Calculated properties

* SiH2I2 adsorbed on α-cristobalite SiO2(101) with 4.9 single silanols per nm², coverage 0.61 per nm², intact: ωB97M-V//r²SCAN+rVV10 (remark: the same calculation in r2SCAN+rVV10 missed its lab check) adsorption energy, defined as E(adsorbate/surface) − E(surface) − E(free adsorbate) -0.55 eV